Computed values

Compound, Symmetry, Method, Remark, Electron effective mass m* [m0]
GeFBr, C2/m, r²SCAN+rVV10, doubtful, 0.57